{"compound": "rhombohedral Sb", "space_group": "R-3m", "method": "optB86b-vdW", "magnetization M [μ_B/atom]": 0.00}